Simulation summary

Crystal  Space group  System  Functional  Remark  Result
Cu2O(100) with 5.6×10¹⁴ cm⁻² bridging OH (copper native oxide model)  -  reaction OH* + BuSH → SBu* + H2O (BuSH = butanethiol), surface cell area 1.43 nm², p = 10 Pa  transition-state theory on optB88-vdW//r2SCAN+rVV10  r2SCAN+rVV10 missed its lab check on sticking probabilities  Arrhenius Ea of the reaction from the adsorbed state at 250 °C 0.57 eV; lg(k/s⁻¹) for the reaction starting from the adsorbed state, 250 °C 7.0; lg(k_rev/s⁻¹), T = 250 °C 9.2; log10 of the probability of reaction per gas-surface collision at 250 °C -3.3
In-Ga-Zn oxide (amorphous, 1:4:1 metal atomic ratio)  -  O atom (neighbours Ga at 1.85 Å (which has 3 O), Zn at 1.95 Å (4 O), In at 2.06 Å (6 O); 3.23 Å from the defect) at an O vacancy (charge 0; the missing O was bonded to 3 Ga; nearest metals Ga at 1.4 Å, Ga at 1.6 Å, Ga at 2.1 Å, Ga at 2.8 Å and Ga at 3.4 Å)  r2SCAN ΔSCF  not checked against measurements; a learned potential made the glass  O 1s core-level shift (CLS) from the mean O binding energy in the pristine film -1.14 eV
the gas-phase ligand exchange NbBr5 + Zn(C2H5)2 → Nb(C2H5)Br4 + Zn(C2H5)Br  -  -  r2SCAN-D4//ωB97X-D3(BJ)  not checked against measurements  enthalpy change from reactants to products at 298 K -60.3 kJ/mol
clean Cu(111)  -  reaction Ru(EtCp)2 → Ru(EtCp)* + EtCp* (Ru(EtCp)2 = bis(ethylcyclopentadienyl)ruthenium) at a full inhibitor layer of butylphosphonic acid (bound by BuPO3H2 → PC4H10O3* + ½ H2; 5.4 per nm²), less one molecule per cell,, surface cell area 1.48 nm², p = 10 Pa  transition-state theory on optB88-vdW//r2SCAN+rVV10  not checked against measurements; a surface atom is drawn up, over an unknown barrier; from a constrained structure, not a true saddle; the inhibitors move aside, over an unknown barrier; the reference layer relaxed to a lower form; with estimated vibrations  lg(k/s⁻¹) for the reaction starting from the adsorbed state, 250 °C -19.1
In-Ga-Zn oxide (amorphous, 2:2:1 metal atomic ratio)  -  In atom (bonded to 4 O at 2.03 to 2.08 Å), pristine, quenched model 6  HSE06 on r2SCAN geometries  such values missed their lab check, which had only other elements; a learned potential made the glass  ¹¹⁵In C_Q -240 MHz
ring fragment cyclo[CH(SiCl3)CHCHCHCH] adsorbed on the Si-terminated Mo3Si(110) facet  -  -  rev-vdW-DF2  -  shortest C–Si bond length between adsorbate and surface 2.03 Å; shortest C–Mo bond length between adsorbate and surface 2.28 Å; longest chlorine-silicon bond length in the adsorbate 2.06 Å; internal Si-C bond length of the adsorbate 1.88 Å; longest C–C bond in the adsorbed species 1.55 Å
WF6 on GaN(0001) with 75% of top Ga sites capped by NH2 and 25% by NH3  -  adsorbed as the whole molecule, 0.95 per square nanometre  r2SCAN+rVV10  the gap nearly closes, so it's sensitive to the cell and method; the slab has an unscreened polarization field  slab deformation energy 0.00 eV; adsorbate distortion energy 0.00 eV; interaction energy of the deformed adsorbate and surface -0.33 eV; nonlocal dispersion contribution to the adsorption energy -0.21 eV
monoclinic HfO2  P21/c  N on O's site, on the O site with 3 Hf neighbours at a mean 2.08 Å, net spin 1 μB at charge +2 and 0 μB at charge +1, in a metastable form at charge +2  DD-r2SCAN + one-dimensional multiphonon theory with HSE06 coupling  one charge is never the lowest (negative U); the host also self-traps holes; such values missed their lab check badly, and real capture can be far faster  σp (direct multiphonon, 300 K, q = +1) 1.4e-18 cm²
ZB InP  -  H interstitial defect (H_i), [defect] = 1×10²⁰ cm⁻³, q = +1, ignoring scattering from mobile carriers  HSE06 (partly with r2SCAN force constants) + T-matrix and Boltzmann transport  the same calculation in r2SCAN missed its lab check on dopants that give free carriers; the defect's scattering is probably a little low; rough, as an atom is too loosely held to be harmonic  mean phonon scattering rate at 0.5 THz due solely to defect-induced IFC changes 0.18 ns⁻¹; mean phonon scattering rate at 1 THz due solely to defect-induced IFC changes 7.9 ns⁻¹; mean phonon scattering rate at 1.5 THz due solely to defect-induced IFC changes 96 ns⁻¹; mean phonon scattering rate at 2 THz due solely to defect-induced IFC changes 45 ns⁻¹; mean phonon scattering rate at 3 THz due solely to defect-induced IFC changes 37 ns⁻¹
hydrogen interstitial close to the amorphous HfO2/amorphous In3GaZn2O8 interface  -  amorphous In3GaZn2O8 layer, 7.0 Å away from interface 2, bonded to 1 oxygen when the charge is +1 and to 2 indium when it is -1, Fermi level at the top of the valence band of amorphous In3GaZn2O8, with respect to H2 molecules  r2SCAN meta-GGA  one site in one model; its depth differs with its charge; not checked against measurements  E^f (q = -1) 2.42 eV
gas-phase ion-pair formation e⁻ + MoCp(NH2) → MoCp⁺ + NH2⁻ + e⁻  -  -  CCSD(T)//ωB97X-D3(BJ)  not checked against measurements  thermochemical reaction threshold ΔE(0 K) 9.43 eV
Si0.5Ge0.5(100)-(2×1), with one H on each dimer atom  -  reacted HCOOH (turned into CH3O2 (with H from the slab, on Si)), coverage 0.82 per nm²  r2SCAN on r2SCAN+rVV10 geometries  one random arrangement of the alloy; other products may be lower  adsorption-induced vacuum level shift ΔE_vac (relative to the surface without adsorbate) -0.01 eV
elementary step SiH2OCH(CH2N(CH3)2)(CH3)* → SiH2* + dmap* over Ni-terminated δ-Ni2Si(100) in the b < a < c setting  -  dmap: 1-dimethylamino-2-propoxide  r2SCAN+rVV10//rev-vdW-DF2  not checked against measurements  ΔE of reaction with adsorbates at infinite separation 0.36 eV
w-GaN:In with In at 33.3% of cation sites  -  σ = 0, single SQS configuration, Ga32In16N48  r2SCAN meta-GGA  not checked against measurements  ε11^S (static, ⊥ c) 10.78; κ33 (static, fixed strain) 11.97
amorphous gallium-zinc oxide (1:2 Ga:Zn)  -  Zn atom (neighbours O at 1.91, 1.91, 1.99 and 2.13 Å; H at 1.87 Å; nearest metal Zn at 2.98 Å; 1.87 Å from the defect) at interstitial H (charge 0; as H on metal; nearest metals Zn at 1.7 Å, Zn at 1.8 Å, Zn at 1.9 Å, Zn at 2.8 Å and Zn at 3.5 Å)  HSE06 on r2SCAN geometries  a learned potential made the glass; the structure isn't a minimum in HSE06; this form is never the stable one in HSE06  spin-up minus spin-down s-electron count in the atomic PAW sphere -0.005 electrons; p-projected spin density integrated over the atomic PAW sphere -0.006 electrons; d spin density integrated over the atom's PAW sphere 0.040 electrons
alpha-Al2O3  -  Sb replacing Al (Sb_Al), direction-averaged value for charge-neutral defects  HSE06 (partly with r2SCAN force constants) + T-matrix and Boltzmann transport  the same calculation in r2SCAN missed its lab check; may not be converged in the phonon mesh  defect density threshold for 10% suppression of κph at T = 300 K 1.6e+19 cm⁻³; defect density threshold for 50% suppression of κph at T = 300 K 2.9e+20 cm⁻³
aqueous-phase scission of the gallium–nitrogen bond in Ga(OH)2(H2O)-NHGa(OH)2(H2O) (a molecular model for GaN) by H3PO4  -  extra explicit waters: 3, etchant: 1 M, path: new group binds to the metal first  LC-ωPBE-D3(BJ)/SMD//B3LYP-D4  this method missed its lab check; the change with temperature is unreliable; the metal has fewer neighbors than in many solids, so may react far more easily than its film; the metal may hold too few waters; ωB97M-V's barriers on metals are below measured ones; forms with a further bridge, which can be much lower, were left out  log10(k_Eyring/s⁻¹) per bond at 80 °C with 1 mol/L etchant 2.6; log10(k_Eyring/s⁻¹) per bond at 160 °C with 1 mol/L etchant 4.6
t-Hf0.5Zr0.5O2:Bi (P42/nmc) with 12.5% Bi on the cation sublattice and 3.12% charge-compensating V_O on the O sublattice  -  σ = 0, single SQS configuration, Hf14Zr14Bi4O62  HSE06 on r2SCAN+rVV10 geometries  the same calculation in r2SCAN+rVV10 missed its lab check; the tetragonal cell is distorted, and is tetragonal only on average  relative energy (polar Pca2_1 phase = 0) -5.8 meV per formula unit
cubic Y2O3  Ia-3  interstitial Al diffusion, path: the lowest for long-range travel, charge +3  HSE06 hybrid DFT  not checked against measurements  lowest principal component of the activation elastic dipole tensor, transition state minus the orientation average of the ground state (positive if the crystal expands) -12.5 eV; intermediate principal value of the saddle-point elastic dipole tensor relative to the orientation-averaged ground state (positive = expansive) -1.3 eV; largest eigenvalue of ΔPij = Pij(saddle) − ⟨Pij(ground state)⟩ averaged over orientations (positive for lattice expansion) 0.6 eV
HfBr4 adsorbed on amorphous SiO2 (F: 4.1 nm⁻²)  -  adsorbed as the whole molecule, 0.69 per square nanometre  r2SCAN+rVV10  one small patch, and a learned potential made the glass; the surface is metastable, as it has a lower form  shortest bond from adsorbate Hf to surface F 2.95 Å; largest Br-Hf bond length change, adsorbed minus free molecule 0.018 Å
diamond cubic Si  -  C-H pair (C_Si–H_i), charge 0, spin 1/2, about C3v symmetry, nucleus: C with 1 H at 1.12 Å and 3 Si at 1.97 Å, part of the defect, 3.26 Å from the atom with the most spin  DD-PBE0 on HSE06 geometries  -  A_iso(¹³C) 81.8 MHz; axial component b of the carbon-13 hyperfine tensor (A∥ = a + 2b) 5.90 MHz; net spin within the atom's Voronoi cell 0.057 electrons
amorphous TiO2 film surface with an areal OH density of 4.1/nm²  -  bis(ethylcyclopentadienyl)ruthenium adsorbed on a full inhibitor layer of ethanol (bound by EtOH + OH* → C2H5O* + H2O; 4.1 per nm²), less one molecule per cell,, surface cell area 1.46 nm², p = 10 Pa  transition-state theory on optB88-vdW//r2SCAN+rVV10  not checked against measurements; one patch of a glass that a learned potential made; with estimated vibrations  log10 of the fractional coverage of physisorbed or chemisorbed intact molecules in equilibrium with the gas at 250 °C, not counting reactions -5.4
free-standing (112) slab of tetragonal (P42/nmc) Hf0.5Zr0.5O2 with 8 cation layers  -  alternating Hf/Zr planes, 2 F substituting for each of 3 O per 37 Å² per side, indexed to a 3.6 × 3.6 × 5.2 Å cell  r2SCAN+rVV10  not checked against measurements; the film left that phase as it relaxed, and what it became depends on the search  slab excess energy over the bulk crystal and isolated HF and H2O at 0 K, divided by the combined area of both faces -1.168 J/m^2; energy with respect to the bulk monoclinic (P21/c) phase and isolated HF and H2O molecules at 0 K -239.2 meV per cation; unsigned vacuum potential jump ΔV_vac between opposite faces 0.01 eV
imidazole adsorbed on amorphous Si3N4 with 4.3 NH2 and 4.3 NH per nm²  -  adsorbed as the whole molecule, 0.86 per square nanometre  r2SCAN+rVV10  one small patch, and a learned potential made the glass; the surface is metastable, as it has a lower form  slab deformation energy 0.14 eV; adsorbate distortion energy 0.03 eV; interaction energy of the deformed adsorbate and surface -1.13 eV; nonlocal dispersion contribution to the adsorption energy -0.29 eV
In2O3 in the amorphous state  -  O atom (neighbours In at 2.07 Å (which has 5 O), In at 2.10 Å (5 O), In at 2.15 Å (7 O), In at 2.31 Å (5 O); 2.66 Å from the defect) at interstitial H (charge -1; as H on metal; nearest metals In at 1.9 Å, In at 2.0 Å, In at 2.8 Å, In at 2.8 Å and In at 3.1 Å)  HSE06 ΔSCF on r2SCAN geometries  not checked against measurements; a learned potential made the glass; usually not the lowest form at this charge; includes a lasting rearrangement of the glass; without the cell's charged background, about 0.2 eV higher per unit of positive charge  O 1s core-level shift (CLS) from the mean O binding energy in the pristine film -0.17 eV
SrAg  Pnma  r2SCAN structure, axes b < c < a  PBEsol + Boltzmann transport with a constant mean free path  not checked against measurements  orbital MR (B ⊥ I, Bλ = 100 T nm, three-axis average) 3.0 %; orbital MR (B ⊥ I, Bλ = 1000 T nm, three-axis average) 56 %; orbital magnetoresistance with field parallel to current (average of three axes, B times mean free path = 100 T nm) 1.3 %; orbital magnetoresistance with field parallel to current (average of three axes, B times mean free path = 1000 T nm) 22 %
normally bonded Si-Si pair close to the interface in SiO2-on-Si(001) model 3  -  1.6 Å on the Si side of interface 1, site with 1 O and 3 Si bonded neighbours  HSE06 hybrid DFT  one site in one model  net spin moment of the cell at charge +2 0.00 μB; d(Si–Si), shortest across the vacancy in the +2 charge state 3.21 Å
In-Ga-Zn oxide (amorphous, 3:1:2 metal atomic ratio)  -  Ga atom (bonded to 4 O; 3.65 Å from the defect) at an O vacancy (charge +2; the missing O was bonded to 1 In, 1 Ga and 2 Zn; nearest metals Ga at 1.9 Å, In at 2.4 Å, Zn at 2.4 Å, Zn at 2.9 Å and Zn at 3.0 Å)  r2SCAN meta-GGA  such values missed their lab check; a learned potential made the glass; includes a lasting rearrangement of the glass; the sign means little, as η is near 1  NQCC C_Q for Ga-71 29.2 MHz; ηQ 0.92
InGaZnO4 (amorphous, low density, 5.53 g/cm³)  -  O atom (bonded to 2 In and 1 Ga at 1.87 to 2.17 Å), pristine, quenched model 4  HSE06 on r2SCAN geometries  such values missed their lab check; a learned potential made the glass  nuclear quadrupole coupling constant C_Q of ¹⁷O 3.39 MHz
gas-phase dissociation AlBr3(NCMe)⁻ → AlBr2(NCMe)⁻ (as loosely held pieces) + Br  -  NCMe: acetonitrile  ωB97M-V//ωB97X-D3(BJ)  not checked against measurements  ΔE_diss(0 K) 3.60 eV
ZrSiO4  I41/amd  vacancy of Si, charge -3, spin 1/2, about Cs symmetry, nucleus: O with 2 Zr at 1.91 to 1.98 Å, 2.62 Å from the atom with the most spin  DD-PBE0 on HSE06 geometries  this charge is never the stable one  isotropic ¹⁷O hyperfine constant A_iso -6.86 MHz; uniaxial hyperfine constant b of the oxygen-17 nucleus (A∥ = a + 2b) -2.97 MHz; ¹⁷O quadrupolar coupling constant CQ 1.94 MHz; net spin within the atom's Voronoi cell 0.014 electrons
gas-phase reaction SiH3(OtBu) → SiH3 + OtBu  -  -  CCSD(T)//PBE0-D3(BJ)  not checked against measurements  bond dissociation energy at 298 K (as an enthalpy) 466.5 kJ/mol